| compound | symmetry | case | theory | remark | surface energy [J/m2] |
|---|---|---|---|---|---|
| BaPt3In2 | P6/mmm, No. 191 | (30-31)-oriented surface | DFT (r2SCAN) | - | 0.9 |
| Zr4Zn2O | Fd-3m, No. 227 | (100)-oriented surface | DFT (r2SCAN) | - | 1.9 |
| face-centered cubic hafnium | - | (110)-oriented surface | DFT (r2SCAN) | - | 1.9 |
| Cs6SI4 | R-3c, No. 167 | (10-11)-oriented surface | r2SCAN+rVV10 | - | 0.2 |
| ordered Hg0.75Zn0.25S | P-43m, No. 215 | (100)-oriented surface | r2SCAN+rVV10 | may be polar | 1.6 |
| MoNi9Zn2 | P4/mmm, No. 123 | (001)-oriented surface | DFT (r2SCAN) | - | 2.2 |
| Ba2CaPd3O6 | Fmmm, No. 69 | (011)-oriented surface | DFT (r2SCAN) | - | 1.1 |
| LaMn2Si2 | I4/mmm, No. 139 | (103)-oriented surface | DFT (r2SCAN) | - | 1.2 |